{"compound": "supported Fe_4 cluster on bare GaAs(110)", "method": "r2SCAN+rVV10", "remark": "this method missed its lab check; reactions weren't searched for, so a lower one may exist", "energy of a form that breaks surface bonds, relative to the lowest intact form [eV]": -0.46}
{"compound": "supported 3-atom Co cluster on hydroxylated m-HfO2(-111) bearing 2.3 terminal and 2.3 bridging OH groups per square nanometre", "method": "r2SCAN+rVV10", "remark": "this method missed its lab check; reactions weren't searched for, so a lower one may exist", "energy of a form that breaks surface bonds, relative to the lowest intact form [eV]": -0.60}
{"compound": "cluster of 4 rhodium atoms on a silanized, (101)-oriented α-cristobalite SiO2 substrate with 2.4 trimethylsilyloxy and 2.4 OH groups per square nanometre", "method": "r2SCAN+rVV10", "remark": "this method missed its lab check; reactions weren't searched for, so a lower one may exist", "energy of a form that breaks surface bonds, relative to the lowest intact form [eV]": -1.43}